Computed values

When YCrF₆ (R3̄, #148) is calculated with PET-OMat-S (machine-learned potential) (remark: without LO-TO splitting), the top optical phonon is 608 cm⁻¹. When Cd₃Zn₂Se₃STe (Cm, #8) (uniaxial [010] strain of +2%) is calculated with DFT (PBEsol) (remark: without LO-TO splitting), the top optical phonon is 298 cm⁻¹. When Ti₃TaAl₂C₂ (P3m1, #156) is calculated with DFT (PBEsol) (remark: without LO-TO splitting), the top optical phonon is 683 cm⁻¹. We ran AM05 on AlTe (Fm3̄m, #225) (lattice parameters set to GaTe values) (remark: without LO-TO splitting) and found that its top optical phonon is 142 cm⁻¹. We ran r2SCAN+D3(BJ) on alpha-SnO (P4/nmm) (-3% uniaxial strain along [110], other dimensions held) (remark: without LO-TO splitting) and found that its top optical phonon is 534 cm⁻¹. We ran HSE06 hybrid DFT on La₄O (Pm3̄m, #221) (-1.6% (110) biaxial strain) (remark: without LO-TO splitting) and found that its top optical phonon is 258 cm⁻¹. When Rh2PdAl (I4/mmm) is calculated with DFT (PBEsol) (remark: without LO-TO splitting), the top optical phonon is 268 cm⁻¹. When rocksalt TaC (-1% (110) biaxial strain) is calculated with r2SCAN meta-GGA (remark: without LO-TO splitting), the top optical phonon is 574 cm⁻¹.